amorphous InGaZnO4 of low density (4.75 g/cm³), Zn atom (bonded to 4 O; 3.67 Å from the defect) at interstitial H (charge -1; as H on metal; nearest metals Ga at 1.6 Å, Ga at 2.0 Å, Ga at 2.8 Å, Zn at 3.3 Å and In at 3.4 Å) | LAK on r2SCAN geometries (remark: such values missed their lab check; a learned potential made the glass; usually not the lowest form at this charge) | ⁶⁷Zn quadrupolar coupling constant C_Q 31.9 MHz